First-principles data

1. hafnon (HfSiO₄), oxygen-site fluorine (F_O), atoms exchanged with reservoirs of the pure elements: r2SCAN with HSE06 band edges (remark: not checked against measurements) energy of defect formation with the Fermi level at the gap centre 0.43 eV, stable charge state q at midgap EF 1 e
2. α-Ga₂O₃ (R3̄c, no. 167), gallium-site arsenic (As_Ga), atoms exchanged with reservoirs of the pure elements: r2SCAN with HSE06 band edges (remark: not checked against measurements) energy of defect formation with the Fermi level at the gap centre 1.96 eV, stable charge state q at midgap EF 2 e
3. monoclinic WO₃ (P2₁/c, no. 14), oxygen-site hydrogen (H_O), occupying the 4e lattice site, which has 2 tungsten nearest neighbours at 1.91 Å on average, with atoms exchanged with the pure elemental phases: HSE06 hybrid DFT (remark: a lower state may be missing; not checked against measurements) energy of defect formation with the Fermi level at the gap centre 2.12 eV, stable charge state q at midgap EF 1 e, formation energy at the VBM for charge state +1 0.56 eV, formation energy at the VBM for charge state 0 3.39 eV
4. orthorhombic ordered Hf₀.₅Zr₀.₅O₂ (Cmmm, no. 65), hafnium-site tungsten (W_Hf), atoms exchanged with reservoirs of the pure elements: HSE06 hybrid DFT (remark: a hybrid suits this metal reservoir poorly; not checked against measurements) energy of defect formation with the Fermi level at the gap centre 4.73 eV, stable charge state q at midgap EF 2 e, formation energy at the VBM for charge state +2 -0.58 eV, formation energy at the VBM for charge state +1 2.45 eV, formation energy at the VBM for charge state 0 6.09 eV, formation energy at the VBM for charge state -1 10.22 eV
5. wurtzite GaN (P6₃mc, no. 186), nitrogen-site sulfur (S_N), atoms exchanged with reservoirs of the pure elements: rev-vdW-DF2 with HSE06 band edges (remark: not converged with the cell's size; not checked against measurements) energy of defect formation with the Fermi level at the gap centre 0.73 eV, stable charge state q at midgap EF 1 e
6. cubic BAs, boron-site beryllium (Be_B), atoms exchanged with reservoirs of the pure elements: HSE06 hybrid DFT (remark: not checked against measurements) energy of defect formation with the Fermi level at the gap centre -0.09 eV, stable charge state q at midgap EF -1 e, formation energy at the VBM for charge state 0 0.59 eV, formation energy at the VBM for charge state -1 0.82 eV
7. zinc-blende Ge₀.₅Si₀.₅, silicon-site magnesium (Mg_Si), atoms exchanged with reservoirs of the pure elements: rev-vdW-DF2 with HSE06 band edges (remark: not checked against measurements) energy of defect formation with the Fermi level at the gap centre 1.70 eV, stable charge state q at midgap EF -2 e
8. wurtzite ZnO (P6₃mc, no. 186), zinc-site lead (Pb_Zn), atoms exchanged with reservoirs of the pure elements: r2SCAN with HSE06 band edges (remark: not checked against measurements) energy of defect formation with the Fermi level at the gap centre 1.82 eV, stable charge state q at midgap EF 1 e